DFT results

- C₅H₄Br₂OS₂ in No. 15, under 3 GPa pressure: r²SCAN+D3(BJ) (remark: doubtful) electron effective mass 0.94 m_e
- RbTlLi₂Cd₂Te₄ in No. 21: DFT (r2SCAN) electron effective mass 0.42 m_e
- BaSr₂AlO₄F in No. 140, -2.4% (110) biaxial strain: hybrid DFT (HSE06) electron effective mass 1.09 m_e
- wolframite InTaO₄, uniaxially strained by -3% along [100]: LAK electron effective mass 1.14 m_e